| Formula | Space group | Theory | Calculated least direct gap [eV] | Calculated band gap with spin-orbit coupling [eV] | Calculated least direct gap with spin-orbit coupling [eV] |
|---|---|---|---|---|---|
| Rb2Na2BaBi2 | R-3m, #166 | hybrid DFT (HSE06) | 0.77 | 0.09 | 0.23 |